Simulation summary

Within HISS, the (110) face of AlAg (space group P4/mmm) (d_slab = 10.1 Å) is found to have a work function of 4.35 eV. ilmenite-type MnNaCl3 was studied in hybrid DFT (HSE06), where its theoretical band gap equals 5.21 eV.